Calculated properties

| crystal | case | theory | remark | deformation energy of the surface [eV] | deformation energy of the adsorbate [eV] | interaction energy of the deformed adsorbate and surface [eV] | nonlocal dispersion term of the adsorption energy [eV] | zero-point energy change on adsorption [eV] | highest harmonic wavenumber of the adsorbate [cm-1] |
|---|---|---|---|---|---|---|---|---|---|
| MoO2Cl2 adsorbed on GaN(10-10), with one F on each top Ga and one H on each top N | coverage 1.01 per nm², intact | r2SCAN+rVV10 | at best metastable, as a reacted form is lower in r2SCAN+rVV10 | 0.13 | 0.74 | -1.97 | -0.42 | 0.03 | 1045 |
| MoO2Cl2 on AlN(10-10) (F on every top Al, H on every top N, one each) | not dissociated, surface concentration 1.08E14 cm-2 | r2SCAN+rVV10 | - | 0.11 | 0.69 | -1.69 | -0.40 | 0.03 | 1047 |